Computed values

the aqueous reaction HF + Te(GeH3)(GeH2OH) → TeH(GeH3) + GeH2F(OH), undissociated molecules at 1 mol/L in pure water, no explicit solvent by LC-ωPBE-D3(BJ)/SMD//B3LYP-D4 (remark: checked against only a few measurements; the continuum hydrates HF too weakly) → ΔG of reaction (25 °C) -10.7 kJ/mol
reaction in water with reactants CH3COOH and SiF(NH2)2(NHSiH3) and products SiF(NH2)2(OC(O)(CH3)) and SiH3(NH2), undissociated molecules at 1 mol/L in pure water, no explicit solvent by ωB97M-V/C-PCM//B3LYP-D4 (remark: checked against only a few measurements) → ΔG of reaction (25 °C) -20.7 kJ/mol